Calculated properties

Crystal, Case, Functional, Remark, Result
reaction Si2H6* → 2 SiH3* on Si-terminated TaSi2(10-12) precovered with 9.2 Cl per nm², supercell area of 1.53 nm², harmonic transition-state theory on rev-vdW-DF2, "this method missed its lab check on clean surfaces' barriers; the surface itself rearranges; the layer rearranges into a higher form than its reference, and a lower one may exist; the layer has a lower arrangement that the search missed; counts from the reactant's rearranged layer; the top may be too high, as its layer is in a higher form than the reactant's; may include a further rebuilding of the surface; the layer is metastable; only an estimate, as no saddle converged", "log₁₀(k_−1/s⁻¹), reverse step, per site with θ = 1 for each reacting adsorbate, T = 300 °C 0.0"
"polar orthorhombic ZrO2 (Pca2₁) with N on 3.12% of anion sites, charge-compensated by vacancies on 1.56% of O sites", "(111) film, -2% biaxial, Zr32O61N2 cell, uniform reversal (polar and spacer layers interchange)", r2SCAN+rVV10, -, mean anion travel with respect to the cation sublattice 0.569 angstrom; effective charge of an anion over its travel -2.01 e